compound	system	functional	remark	Fermi level, counted upwards from the conduction band minimum, at which the ion takes two electrons and parts into a neutral O vacancy and a distant ion (charge +1) [eV]
F occupying the oxygen site in a-InGaZnO$_{4}$ cooled from the melt at 3 K/ps	first coordination shell of the O site before defect formation: Ga 1.90 Å, Zn 1.92 Å, Zn 2.01 Å, In 2.30 Å	DD-PBE0	a learned potential made the glass; not checked against measurements; one site in one model; includes a lasting rearrangement of the glass	0.17